First-principles data

- MoW3(010) surface [No. 11], 8.9 Å slab: GGA-PBEsol work function Φ 4.89 eV
- RhGe, (001) film, about 10 Å thick: PBEsol+SOC work function Φ 4.57 eV